Computed values

Task: estimate the r2SCAN-D4/SMD//B3LYP-D4 result for the aqueous cleavage of the Si-As bond of SiF3-AsH2 (a cluster model of arsenic-doped silicon) by HF (3 further explicit waters, etchant at 1 mol/L, associative path) (remark: this method missed its lab check; the change with temperature is unreliable).
Answer: log10 k (Eyring, per bond, k in s⁻¹, 80 °C, 1 M etchant) 5.4

Q: What does PBE0-D3(BJ)/SMD//B3LYP-D4 give for aqueous-phase Si–H scission by OH⁻ in the Si(SiH₃)₃-H cluster model of Si (2 further explicit waters, etchant at 1 mol/L, associative path) (remark: this method missed its lab check; the change with temperature is unreliable)?
A: The log10 k (Eyring, per bond, k in s⁻¹, 80 °C, 1 M etchant) is 2.3.

Task: estimate the PBE0-D3(BJ)/SMD//B3LYP-D4 result for the aqueous cleavage of the Ga-As bond of GaCl2(H2O)-AsH2 (a cluster model of GaAs) by OH⁻ (3 further explicit waters, etchant at 1 mol/L, hydrolysis) (remark: this method missed its lab check; the metal has fewer neighbors than in many solids, so may react far more easily than its film; the metal may hold too few waters; ωB97M-V's barriers on metals are below measured ones).
Answer: log10 k (Eyring, per bond, k in s⁻¹, 25 °C, 1 M etchant) -5.8

Task: estimate the LC-ωPBE-D3(BJ)/SMD//B3LYP-D4 result for the aqueous cleavage of the Si-O bond of Si(OH)3-OGe(OH)3 (a cluster model of SiGe's oxide) by F⁻ with NH4⁺ (3 further explicit waters, etchant at 1 mol/L, its parts already together, associative path) (remark: this method missed its lab check; the change with temperature is unreliable).
Answer: lg(k/s⁻¹) per bond from Eyring theory at 80 °C and c(preassociated etchant) = 1 mol/L 4.0

Task: estimate the ωB97M-V/C-PCM//B3LYP-D4 result for the splitting of the germanium model compound Ge(GeH₃)(OH)F-GeH₃ at the Ge-Ge bond by the OH⁻ anion in water (3 further explicit waters, etchant at 1 mol/L, associative path) (remark: this method missed its lab check; the change with temperature is unreliable; ωB97M-V's barriers for Ge and SiGe are far above those from measured etch rates).
Answer: log10 k (Eyring, per bond, k in s⁻¹, 80 °C, 1 M etchant) 2.9

Q: What does LC-ωPBE-D3(BJ)/SMD//B3LYP-D4 give for the aqueous cleavage of the Si-O bond of Si(OSiH3)3-OSiH3 (a cluster model of SiO2) by HF2⁻ with NH4⁺ (3 further explicit waters, etchant at 1 mol/L, its parts already together, associative path) (remark: this method missed its lab check; the change with temperature is unreliable)?
A: The lg(k/s⁻¹) per bond from Eyring theory at 80 °C and c(preassociated etchant) = 1 mol/L is 2.4.

Q: What does DLPNO-CCSD(T)/CBS//B3LYP-D4 plus ωB97M-V/SMD solvation give for NH₃-induced Si–Si bond breaking in the water-solvated silicon model cluster SiH₃-SiH₃ (3 further explicit waters, etchant at 1 mol/L, direct path with no adduct) (remark: this method missed its lab check; rough, as its top isn't a saddle)?
A: The log10 k (Eyring, per bond, k in s⁻¹, 25 °C, 1 M etchant) is -13.7.

Q: What does DLPNO-CCSD(T)/CBS//B3LYP-D4 plus ωB97M-V/SMD solvation give for Si-Si scission by HF₂⁻(aq) (Si model cluster: SiF₃-SiH₂OH) (3 further explicit waters, etchant at 1 mol/L, associative path) (remark: this method missed its lab check; the change with temperature is unreliable)?
A: The log10 k (Eyring, per bond, k in s⁻¹, 80 °C, 1 M etchant) is 4.6.

Q: What does LC-ωPBE-D3(BJ)/SMD//B3LYP-D4 give for the aqueous-phase hydrolysis of the In-Sb linkage by H₃O⁺ in the In(OH)₂(H₂O)-SbH₂ cluster representing InSb (3 further explicit waters, etchant at 1 mol/L, hydrolysis) (remark: this method missed its lab check; the metal has fewer neighbors than in many solids, so may react far more easily than its film; the metal may hold too few waters; ωB97M-V's barriers on metals are below measured ones)?
A: The log10 k (Eyring, per bond, k in s⁻¹, 25 °C, 1 M etchant) is -7.2.

Q: What does ωB97M-V/C-PCM//B3LYP-D4 give for Si-Si scission by F⁻(aq) (Si model cluster: SiF₃-SiH(SiH₃)₂) (3 further explicit waters, etchant at 1 mol/L, associative path) (remark: this method missed its lab check; the change with temperature is unreliable)?
A: The log10 k (Eyring, per bond, k in s⁻¹, 80 °C, 1 M etchant) is 5.3.

Task: estimate the PBE0-D3(BJ)/SMD//B3LYP-D4 result for aqueous Si-O scission with H₃PO₄ as the etching species (Si(OH)F₂-OSiH₃ cluster for SiO₂) (6 further explicit waters, etchant at 1 mol/L, associative path) (remark: this method missed its lab check; the change with temperature is unreliable).
Answer: log10 k (Eyring, per bond, k in s⁻¹, 80 °C, 1 M etchant) 3.4 and log10 k (Eyring, per bond, k in s⁻¹, 160 °C, 1 M etchant) 3.1

Task: estimate the ωB97M-V/C-PCM//B3LYP-D4 result for the aqueous cleavage of the Si-O bond of SiF-O at a corner of the cube Si8O12, whose other corners bear H (a cluster model of SiO2) by HF2⁻ (3 further explicit waters, etchant at 1 mol/L, associative path) (remark: this method missed its lab check; the change with temperature is unreliable).
Answer: log10 k (Eyring, per bond, k in s⁻¹, 80 °C, 1 M etchant) 3.8

Task: estimate the PBE0-D3(BJ)/SMD//B3LYP-D4 result for HF-induced splitting of Hf(OH)₃-OHf(OH)₃ (HfO₂ model cluster) at its Hf–O bond with H₃O⁺ as co-reactant under aqueous conditions (3 further explicit waters, etchant at 1 mol/L, its parts already together, a path on which the metal first binds the new group) (remark: this method missed its lab check; the metal has fewer neighbors than in many solids, so may react far more easily than its film; the metal may hold too few waters; ωB97M-V's barriers on metals are below measured ones; forms with a further bridge, which can be much lower, were left out).
Answer: lg(k/s⁻¹) per bond from Eyring theory at 25 °C and c(preassociated etchant) = 1 mol/L 3.0

Q: What does ωB97M-V/C-PCM//B3LYP-D4 give for the reaction of SiH₂(OH)-SiH₃ with H₂O₂/HF in water (Si-Si bond oxidation, silicon cluster model) (3 further explicit waters, etchant at 1 mol/L, its parts already together, multistep oxidation) (remark: this method missed its lab check; the change with temperature is unreliable)?
A: The lg(k/s⁻¹) per bond from Eyring theory at 80 °C and c(preassociated etchant) = 1 mol/L is -4.3.

Task: estimate the r2SCAN-D4/SMD//B3LYP-D4 result for the cleavage of the Si-N bond of Si(NH₂)₃-N(SiH₃)₂, a silicon nitride model cluster, by H₂O with acetic acid assistance in water (3 further explicit waters, etchant at 1 mol/L, associative path) (remark: this method missed its lab check; the change with temperature is unreliable; probably overstates the barrier, as another protonated group would leave first; ωB97M-V's Si-N barriers are far below those from measured etch rates).
Answer: log10 k (Eyring, per bond, k in s⁻¹, 80 °C, 1 M etchant) 4.3

Q: What does ωB97M-V/C-PCM//B3LYP-D4 give for hydrolysis of the In–Sb bond in the InSb cluster model In(OH)₂(H₂O)-SbH₂ by H2O in aqueous solution (3 further explicit waters, in pure water, hydrolysis) (remark: this method missed its lab check; the change with temperature is unreliable; B3LYP-D4 and ωB97M-V disagree, so the saddle may be misplaced; the metal has fewer neighbors than in many solids, so may react far more easily than its film; the metal may hold too few waters; ωB97M-V's barriers on metals are below measured ones)?
A: The base-10 logarithm of the per-bond Eyring rate (s⁻¹) in neat water at 80 °C is -4.7 and the base-10 logarithm of the per-bond Eyring rate (s⁻¹) in neat water at 160 °C is -2.6.

Task: estimate the ωB97M-V/C-PCM//B3LYP-D4 result for the Si-O bond-breaking step in wet etching of low-k OSG (modeled by the Si(CH₃)(OH)₂-OSi(OH)₃ cluster) by H₃PO₄ plus H₃O⁺ in water (3 further explicit waters, etchant at 1 mol/L, its parts already together, associative path) (remark: this method missed its lab check; the change with temperature is unreliable).
Answer: lg(k/s⁻¹) per bond from Eyring theory at 80 °C and c(preassociated etchant) = 1 mol/L -0.7 and lg(k/s⁻¹) per bond from Eyring theory at 160 °C and c(preassociated etchant) = 1 mol/L -0.2

Q: What does LC-ωPBE-D3(BJ)/SMD//B3LYP-D4 give for aqueous Al-N scission with H₃PO₄ as the etching species (AlCl₂(H₂O)-NH₂ cluster for AlN) (3 further explicit waters, etchant at 1 mol/L, a path on which the metal first binds the new group) (remark: this method missed its lab check; the change with temperature is unreliable; the metal has fewer neighbors than in many solids, so may react far more easily than its film; the metal may hold too few waters; ωB97M-V's barriers on metals are below measured ones)?
A: The log10 k (Eyring, per bond, k in s⁻¹, 80 °C, 1 M etchant) is 3.0 and the log10 k (Eyring, per bond, k in s⁻¹, 160 °C, 1 M etchant) is 4.9.

Task: estimate the LC-ωPBE-D3(BJ)/SMD//B3LYP-D4 result for the reaction of the SiO₂ model cluster Si(OH)F₂-OSi(OH)₃ with OH⁻ and N(CH₃)₄⁺ in water that breaks the Si–O bond (3 further explicit waters, etchant at 1 mol/L, its parts already together, associative path) (remark: this method missed its lab check; the change with temperature is unreliable).
Answer: lg(k/s⁻¹) per bond from Eyring theory at 80 °C and c(preassociated etchant) = 1 mol/L 1.6

Task: estimate the r2SCAN-D4/SMD//B3LYP-D4 result for the HF-assisted hydrolysis of the Ge–F bond of [GeF₄-F]⁻ in aqueous solution (3 further explicit waters, etchant at 1 mol/L, associative path) (remark: this method missed its lab check; the change with temperature is unreliable).
Answer: log10 k (Eyring, per bond, k in s⁻¹, 80 °C, 1 M etchant) 2.5

Q: What does LC-ωPBE-D3(BJ)/SMD//B3LYP-D4 give for the aqueous cleavage of the Ge-O bond of GeH(GeH3)2-OH (a cluster model of germanium) by water (3 further explicit waters, in pure water, associative path) (remark: this method missed its lab check; the change with temperature is unreliable)?
A: The base-10 logarithm of the per-bond Eyring rate (s⁻¹) in neat water at 80 °C is -3.4 and the base-10 logarithm of the per-bond Eyring rate (s⁻¹) in neat water at 160 °C is -1.9.

Q: What does r2SCAN-D4/SMD//B3LYP-D4 give for the aqueous cleavage of the Si-O bond of SiF-O at a bridgehead of the cage Si(OSiH2O)3SiH (a cluster model of SiO2) by HF2⁻ (3 further explicit waters, etchant at 1 mol/L, associative path) (remark: this method missed its lab check; the change with temperature is unreliable)?
A: The log10 k (Eyring, per bond, k in s⁻¹, 80 °C, 1 M etchant) is 4.9.

Task: estimate the r2SCAN-D4/SMD//B3LYP-D4 result for aqueous-phase acidic hydrolysis of the silicon–nitrogen bond by H₃O⁺ in silicon nitride modeled as the Si(NH₂)₂(OH)-NHSiH₃ cluster (4 further explicit waters, etchant at 1 mol/L, associative path) (remark: this method missed its lab check; the change with temperature is unreliable; probably overstates the barrier, as another protonated group would leave first; ωB97M-V's Si-N barriers are far below those from measured etch rates).
Answer: log10 k (Eyring, per bond, k in s⁻¹, 80 °C, 1 M etchant) 5.0 and log10 k (Eyring, per bond, k in s⁻¹, 160 °C, 1 M etchant) 6.3

Q: What does ωB97M-V/C-PCM//B3LYP-D4 give for the aqueous cleavage of the Si-O bond of Si(CH3)2(OH)-OSi(OH)3 (a cluster model of a low-k organosilicate) by HF with H3PO4 (3 further explicit waters, etchant at 1 mol/L, its parts already together, associative path) (remark: this method missed its lab check; the change with temperature is unreliable)?
A: The lg(k/s⁻¹) per bond from Eyring theory at 80 °C and c(preassociated etchant) = 1 mol/L is -2.7 and the lg(k/s⁻¹) per bond from Eyring theory at 160 °C and c(preassociated etchant) = 1 mol/L is -2.0.